Simulation summary

- Janus monolayer Pb2STe of SnS type with Pb–S in the top sublayer and Pb–Te in the bottom sublayer, coherent P → −P switching at fixed lattice parameters, s the all-atom path length: r2SCAN+rVV10 (remark: not checked against measurements) ΔE at s = 0.12 Å relative to the starting configuration 9.3 meV per 4-atom cell, ΔE at s = 0.23 Å relative to the starting configuration 24.1 meV per 4-atom cell, ΔE at s = 0.37 Å relative to the starting configuration 37.2 meV per 4-atom cell, ΔE at s = 0.5 Å relative to the starting configuration 39.3 meV per 4-atom cell, ΔE at s = 0.59 Å relative to the starting configuration 39.0 meV per 4-atom cell, ΔE at s = 0.71 Å relative to the starting configuration 35.1 meV per 4-atom cell